Computed values

When the reaction B-N + HBr → B-Br + H-N of one molecule with one B-N bond in amorphous SiBCN (hydrogen content 8 at.%, cell composition Si28B24N54C8H10) (at one B–N bond of 1.45 Å, chosen for a low-energy transition state, attacked B 3-coordinate in N, leaving N bonded to 1 H and 2 B at 104° and 118° to the bond, post-reaction structure) is calculated with r²SCAN+rVV10 (remark: the glass is a bond-switching model; the molecule splits at another bond first; the attacked bond doesn't fully break), the partial charge of the attacked boron from Bader analysis is 2.16 e, the leaving N Bader charge is -1.77 e, the partial charge (Bader) on the molecule's Br is -0.59 e and the Bader charge on the transferred H atom is 0.45 e.